AuIn3O6 (space group P-1) by r2SCAN meta-GGA => specific heat cv at 298 K 0.309 J/g·K
NiCrO4·H2O (space group C2/c) by r²SCAN+U => specific heat cv at 298 K 0.712 J/g·K